compound & symmetry & method & result \\
\hline
MgNi2O4 & I41/a, No. 88 & DFT (PBEsol) & D(E) averaged from about 0.4 eV below to about 0.4 eV above EF 0.359 states/eV per atom; spin polarization near the Fermi level 75.73 %; maximum site-projected spin moment 0.722 μB \\
HfZrN2 & P4/mmm & DFT (PBE) & formation enthalpy -1.7 eV/atom \\